compound	symmetry	method	enthalpy of formation [eV per atom]
SrNi3	R-3m	SevenNet-l3i5 (machine-learned potential)	0.0
Au2Ag2SnBi	I4mm	r2SCAN meta-GGA	0.0
MgZrRhIn	F-43m	r2SCAN meta-GGA	-0.5
RhPdZnGa	P4mm	GGA-PBEsol	-0.6